DFT results

1. monoclinic GeMg$_2$N$_4$Si (space group Pc, no. 7): PBEsol+D3(BJ) (remark: doubtful: it includes the strain energy of another functional's geometry) E$_{form}$ -1.0 eV/atom
2. tetragonal Ag$_2$BaSb$_4$Sc (space group P4mm, no. 99): PET-OMAD-S (machine-learned potential) E$_{form}$ -0.5 eV/atom
3. MnFeNi2 (space group Pmmm): GGA-PBEsol E$_{form}$ 0.0 eV/atom
4. rhombohedral Al$_3$MnO$_6$ (space group R3, no. 146): GGA-PBE E$_{form}$ -2.6 eV/atom